Calculated properties

According to r2SCAN+rVV10, Fe_6 on OH-covered monoclinic HfO2(-111) (terminal OH: 2.3 nm⁻², bridging OH: 2.3 nm⁻²) (lowest in energy among the flat-lying isomers) (remark: the flat form isn't level) has a r_min(Fe-Fe) within the cluster of 2.19 angstrom, a nearest-neighbor distance to a surface O atom of 1.97 angstrom, a net Bader charge of the cluster of 0.85 e, a Hirshfeld-partitioned net spin moment on the supported cluster of 18.3 μ_B and an adhesion energy relative to the free cluster frozen in its supported geometry (positive = bound) of 6.33 eV.
According to r2SCAN+rVV10, Fe_6 on clean GaN(10-10) (lowest-energy 3D or upright configuration) has a r_min(Fe-Fe) within the cluster of 2.29 angstrom, a nearest-neighbor distance to a surface N atom of 1.90 angstrom, a net Bader charge of the cluster of 1.45 e, a Hirshfeld-partitioned net spin moment on the supported cluster of 19.7 μ_B and an adhesion energy relative to the free cluster frozen in its supported geometry (positive = bound) of 10.10 eV.